First-principles data

According to DFT-HSE06, Na2ZnIn2S5 (P-1, no. 2) has a calculated smallest valence-to-conduction band separation at the same k-point of 2.63 eV.